Task: estimate the r2SCAN molecular dynamics result for a recoiling N atom in GaN (P63mc) (wurtzite structure, bonded to 4 Ga, 192-atom cell at 0 K, kicked along [0.11 0.08 -0.19 -1], 10° from pointing at a bonded neighbour, on a line that passes 0.3 Å from the Ga atom 1.9 Å ahead, one trajectory after a recoil of 32.6 eV).
Answer: distance of the struck atom from its site (at 2.66 fs) 0.55 Å, distance of the struck atom from its site (at 3.74 fs) 0.74 Å, distance of the struck atom from its site (at 5.52 fs) 0.93 Å, distance of the struck atom from its site (at 7.79 fs) 0.90 Å, distance of the struck atom from its site (at 11.63 fs) 0.79 Å and distance of the struck atom from its site (at 17.06 fs) 1.04 Å

Q: What does r2SCAN molecular dynamics give for a recoiling S atom in WS2 (2H polytype, bonded to 3 W, 150-atom cell at 0 K, at r2SCAN+rVV10's lattice, kicked along [0.7 0.3 -1 0.48], 31° from pointing at a bonded neighbour, on a line that passes 0.8 Å from the S atom 4.4 Å ahead, one trajectory after a recoil of 56.3 eV)?
A: The distance of the struck atom from its site (at 39.24 fs) is 4.24 Å, the distance of the struck atom from its site (at 58.14 fs) is 5.54 Å, the distance of the struck atom from its site (at 89.43 fs) is 6.57 Å, the distance of the struck atom from its site (at 133.63 fs) is 6.21 Å, the distance of the struck atom from its site (at 197.01 fs) is 7.00 Å and the distance of the struck atom from its site (at 293.95 fs) is 6.59 Å.